Calculated properties

| crystal | symmetry | method | effective mass of electrons [m0] |
|---|---|---|---|
| AsS$_2$Te | P1, No. 1 | r2SCAN+rVV10 | 0.38 |
| Ca6N2Te3 | R-3c | r2SCAN+rVV10 | 1.20 |